Simulation summary

Task: estimate the HSE06 hybrid DFT result for the (10-10) surface of LaPdIn [P-62m] (13.1 Å film).
Answer: density of electronic states g(E) within roughly 0.2 eV on either side of the Fermi level 0.624 states/eV per atom

Q: What does HSE06 hybrid DFT give for Sn substituting for As (next to 1 As and 3 Re) in Re3As7 [Im-3m] (1 in 28)?
A: The density of electronic states g(E) within roughly 0.4 eV on either side of the Fermi level is 0.337 states/eV per atom.

Task: estimate the r2SCAN meta-GGA result for Al substituting for Hg in Ag2HgGeS2Se2 [C2] (1 in 4).
Answer: calculated E$_{gap}$ (HOMO-LUMO) 0.000 eV

Q: What does r2SCAN+SOC give for the (11$\bar{2}$0) surface of Hf$_{4}$InC$_{2}$As [P$\bar{6}$m2] (8.3 Å thick film)?
A: The density of electronic states g(E) within roughly 0.2 eV on either side of the Fermi level is 0.432 states/eV per atom.

Task: estimate the HISS result for CaPt2Zn [C2/m].
Answer: density of electronic states g(E) within roughly 0.4 eV on either side of the Fermi level 0.265 states/eV per atom

Q: What does DFT (PBEsol) give for the (1 1 0) surface of Ti$_{2}$TaNbC$_{4}$ [P4mm] (6.6 Å thick film)?
A: The surface energy per unit area is 1.76 J m⁻².

Q: What does AM05 give for Cl$_\text{Se}$ (site 2 of 9) in a sheet of HfSn$_{4}$SSe$_{9}$ (substitution level 1/18) (remark: doubtful)?
A: The work function Φ is 5.27 eV.

Q: What does r2SCAN meta-GGA give for a (100)-oriented film of CaPdAgSi$_{2}$ (around 10 Å in thickness)?
A: The density of electronic states g(E) within roughly 0.2 eV on either side of the Fermi level is 0.474 states/eV per atom.

Q: What does DFT (PBEsol) give for the (1 0 0) surface of CsRbBi$_{2}$S$_{4}$ [C2] (7.8 Å thick film)?
A: The ionization energy is 4.24 eV.

Q: What does rSCAN give for the (101) surface of BaPbCl4 [P4/mmm] (4.1 Å film) (remark: doubtful: it includes the strain energy of another functional's geometry)?
A: The surface energy per unit area is 0.22 J m⁻².

Task: estimate the optB86b-vdW result for BaCaSb [P4/nmm].
Answer: calculated band gap 0.00 eV

Q: What does r2SCAN+SOC give for a neutral Pt vacancy (site 2 of 2) in Ca4Pt3 [R-3m] (28-atom cell)?
A: The density of electronic states g(E) within roughly 0.4 eV on either side of the Fermi level is 0.402 states/eV per atom.